low-density non-crystalline InGaZnO4 (mass density 5.53 g/cm³), In atom (neighbours O at 2.10, 2.11, 2.17 and 2.24 Å; nearest metal Ga at 2.99 Å; 1.77 Å from the defect) with the most spin in its sphere at an O vacancy (charge +1; the missing O was bonded to 3 In and 1 Ga; nearest metals In at 1.8 Å, Ga at 2.0 Å, In at 2.5 Å, In at 2.6 Å and Zn at 3.2 Å) / r²SCAN (remark: a learned potential made the glass; this form is never the stable one in HSE06) / net s spin on the atom (in its PAW sphere) 0.060 electrons / net p spin on the atom (in its PAW sphere) 0.064 electrons / net d spin on the atom (in its PAW sphere) 0.013 electrons